Computed values

ZnInGaSe4 (I-4, No. 82) / r2SCAN+rVV10 / calculated density: 5.33 g/cm³ / energy relative to competing phases: 2 meV atom⁻¹ / cohesion energy: 3.34 eV/atom
Y2Au2Cd (P4/mbm, No. 127) / r2SCAN / calculated density: 9.73 g/cm³ / energy relative to competing phases: 2 meV atom⁻¹ / cohesion energy: 4.05 eV/atom / D(EF): 0.79 per eV per atom
CaMgSn (Pnma, No. 62) / r2SCAN+rVV10 / calculated density: 3.80 g/cm³ / energy relative to competing phases: -88 meV atom⁻¹ / cohesion energy: 3.16 eV/atom / D(EF): 0.04 per eV per atom
Sc3RhO6 (R-3, No. 148) / r2SCAN+rVV10 / calculated density: 4.79 g/cm³ / cohesion energy: 6.61 eV/atom
BaRhSi (P4/nmm, No. 129) / r2SCAN / calculated density: 5.19 g/cm³ / cohesion energy: 4.90 eV/atom
MgZr2CF4 (R-3m, No. 166) / r2SCAN+rVV10 / calculated density: 5.06 g/cm³ / energy relative to competing phases: 64 meV atom⁻¹ / cohesion energy: 6.08 eV/atom / D(EF): 0.16 per eV per atom
La3Ru (Pnma) / r2SCAN / calculated density: 6.90 g/cm³ / energy relative to competing phases: 25 meV atom⁻¹ / cohesion energy: 4.77 eV/atom / D(EF): 1.04 per eV per atom
CsLaO2 (R3m, No. 160) / r2SCAN / calculated density: 5.93 g/cm³ / cohesion energy: 5.35 eV/atom